With DFT-r2SCAN, we obtain for LaNi<sub>4</sub>Al<sub>6</sub> (space group P-6m2, No. 187) an occupation n_3p per Al atom of 2.2 and a band center ε_3p − E<sub>F</sub> of occupied Al states of -3.71 eV.

With DFT-r2SCAN, we obtain for LaHfZrIr<sub>2</sub> (space group I-4m2, No. 119) an occupation n_4d per Zr atom of 3.0, a band center ε_4d − E<sub>F</sub> of occupied Zr states of -2.39 eV, an occupation n_5d per Ir atom of 7.9 and a band center ε_5d − E<sub>F</sub> of occupied Ir states of -3.06 eV.

Calculations on Sr<sub>2</sub>Co<sub>2</sub>Ge<sub>2</sub>C (space group C2/m, No. 12) with DFT-r2SCAN yield an occupation n_2p per C atom of 3.4 and a band center ε_2p − E<sub>F</sub> of occupied C states of -3.71 eV.

With r2SCAN+rVV10, we obtain for C2H6ClNO4S2 (space group P21/c) an occupation n_2p per C atom of 3.4, a mean energy of the filled carbon 2p states measured from the valence band edge of -4.32 eV, an occupation n_1s per H atom of 0.6, a mean energy of the filled hydrogen 1s states measured from the valence band edge of -4.84 eV, an occupation n_2p per O atom of 4.8 and a mean energy of the filled oxygen 2p states measured from the valence band edge of -2.92 eV.

Calculations on Cs2Rb2V2O7 (space group C2/m) with DFT-r2SCAN yield an occupation n_2p per O atom of 4.9 and a mean energy of the filled oxygen 2p states measured from the valence band edge of -1.47 eV.

Calculations on BaCr(PO<sub>4</sub>)<sub>2</sub> (space group P-3, No. 147) with r2SCAN+U yield an occupation n_5p per Ba atom of 6.0, a mean energy of the filled barium 5p states measured from the valence band edge of -10.46 eV, an occupation n_3d per Cr atom of 3.9, a mean energy of the filled chromium 3d states measured from the valence band edge of -3.25 eV, an occupation n_3p per P atom of 1.0 and a mean energy of the filled phosphorus 3p states measured from the valence band edge of -5.25 eV.

With DFT-r2SCAN, we obtain for Au<sub>7</sub>In<sub>2</sub>SnSb<sub>2</sub> (space group C2/m, No. 12) an occupation n_5d per Au atom of 9.7, a band center ε_5d − E<sub>F</sub> of occupied Au states of -4.75 eV, an occupation n_5s per In atom of 1.5, a band center ε_5s − E<sub>F</sub> of occupied In states of -5.45 eV, an occupation n_5p per In atom of 1.9 and a band center ε_5p − E<sub>F</sub> of occupied In states of -3.38 eV.

Calculations on CsRbK4Bi2 (space group P-6m2) with r2SCAN+rVV10 yield an occupation n_5p per Cs atom of 6.0, a mean energy of the filled cesium 5p states measured from the valence band edge of -9.61 eV, an occupation n_4p per Rb atom of 6.0, a mean energy of the filled rubidium 4p states measured from the valence band edge of -12.30 eV, an occupation n_3p per K atom of 6.0 and a mean energy of the filled potassium 3p states measured from the valence band edge of -15.28 eV.